According to PBE+D3(BJ), Sn3S5Se (Cm, monoclinic) has a volume of 23 Å³ per atom.
According to GGA-PBE, ZrTiSi2 (Pmn21, orthorhombic) has a lattice constant a of 3.726 Å, a lattice constant b of 6.771 Å, a lattice constant c of 5.182 Å, a density of 4.959 g/cm³, a mean distance to the nearest neighbour of 2.545 Å and a shortest distance between two atoms of 2.443 Å.
At the LDA level, a 2D sheet of orthorhombic SnSe (Pnma, orthorhombic) (2 layers) shows an electron effective mass of 0.14 electron masses.
At the r²SCAN level, the (100) surface of MnGaGe (P4/nmm, tetragonal) (9.9 Å film) shows a density of states within about 0.2 eV of the Fermi level of 0.478 states/eV per atom, a spin polarisation near the Fermi level of -13.31 % and a largest spin moment on one atom of 3.406 μB.
At the GGA-PBE level, the Sb_Ge defect in GeCSi6 (R3, rhombohedral) (1 in 4) (remark: doubtful) shows a density of states within about 0.4 eV of the Fermi level of 0.207 states/eV per atom.
According to SevenNet-0 (machine-learned potential), Ni substituting for Pt in orthorhombic PtSi (Pnma) (1 in 16) has a substitution energy of 0.3 eV.
At the GGA-PBEsol level, the V_Mg× defect (site 1 of 2) in Mg2ZnO3 (P-1, triclinic) (24-atom cell) shows a mean outward shift of the defect site's first shell of neighbours of 0.114 Å and a largest shift of a host atom of 0.132 Å.
According to GGA-PBEsol, the (100) surface of Zn3SSe2 (Cmc21, orthorhombic) (5.9 Å film) has an ionization energy of 6.1 eV.